La2Au4Zn2AlGa in C222 | MACE-MPA-0 (machine-learned potential) | shear modulus (Hill average) 14.24 GPa | Young's modulus (Hill average) 40.33 GPa | highest zone-centre vibration of the computed cell 240.0 cm⁻¹ | energy of mixing from LaAu2ZnAl and LaAu2ZnGa in the I-4m2 structure -0.880 meV/atom | Poisson's ratio (Hill average) 0.416 | longitudinal speed of sound in a polycrystal 3.146 km/s
La3Zn2Al, (110) film, about 13 Å thick | optB88-vdW | density of states within about 0.2 eV of the Fermi level 0.861 states/eV per atom
(110)-oriented Ba$_{3}$Cu$_{2}$Si$_{4}$ surface in C2/m, no. 12, t$_{film}$ = 7.7 Å | r2SCAN | work function 2.93 eV
Co$_{2}$HfGe$_{2}$ in Fmmm, no. 69 | HISS+SOC | density of states within about 0.4 eV of the Fermi level 0.293 states/eV per atom
Ag2ZnBr4 in P-42m | GFN1-xTB (tight binding) | elastic Debye temperature 107.0 K
PtS in P4$_{2}$/m, no. 84 | HSE06 | lattice constant a 6.425 Å | lattice constant c 6.593 Å | density 11.09 g/cm³ | mean distance to the nearest neighbour 2.317 Å | mean distance from S to its 4 nearest neighbours 2.331 Å; vs experiment: PtS (cooperite, P42/mmc): density = 10.254 g/cm³ (X-ray)
Ag$_{2}$Cu$_{5}$Al$_{5}$ in P3m1, no. 156, point defect Au$_{Ag}$ (next to 9 Ag and 3 Cu), 1/8 substitution | r2SCAN | density of states within about 0.4 eV of the Fermi level 0.298 states/eV per atom
Zn$_{2}$SnGeP$_{4}$ in I-4, no. 82 | PBEsol | bulk modulus 78 GPa
Heusler Co$_{2}$FeSi, point defect Pt$_{Co}$, 1/16 substitution | MGGAC | density of states within about 0.4 eV of the Fermi level 0.385 states/eV per atom | spin polarisation near the Fermi level -28.51 % | net spin moment of the cell 48.78 μB | largest spin moment on one atom 3.203 μB
ScInN$_{2}$ in C2/c, no. 15, point defect Cd$_{In}$, 1/8 substitution | HSE06 | calculated widest gap near the Fermi level 2.543 eV | calculated gap between filled and empty levels 0.000 eV
TlCr$_{3}$Se$_{5}$ in P-1, no. 2, point defect Mn$_{Cr}$ (site 3 of 4), 1/12 substitution | PBEsol | density of states within about 0.4 eV of the Fermi level 0.305 states/eV per atom | spin polarisation near the Fermi level 59.00 % | net spin moment of the cell 36.94 μB | largest spin moment on one atom 3.655 μB
(010)-oriented MnFe$_{4}$PtNi$_{2}$ surface in Cm, no. 8, t$_{film}$ = 6.8 Å | r2SCAN | work function 4.05 eV